First-principles data

## Cu3Ni (space group I4/mmm), Pd on the Ni site, 1 of 8 replaced
HSE results
electronic DOS in a window of about ±0.4 eV centered on the Fermi energy: 0.285 states/eV per atom

## wurtzite MgSe (space group P63mc), Bi substituting for Se, 1 in 36
vdW-DF-C09 results
net magnetic moment of the simulation cell (spin only): 1 Bohr magnetons
maximum spin magnetic moment on a single atom: 0.550 Bohr magnetons

## ZnCuHfMg(110) (space group F-43m), 6.7-Å-thick slab
MACE-MPA-0 (machine-learned potential) results
surface energy σ: 1.23 J m⁻²

## Lu2Si2O7 (space group C2/m)
GGA-PBEsol results
formation energy per atom: -3.30 eV per atom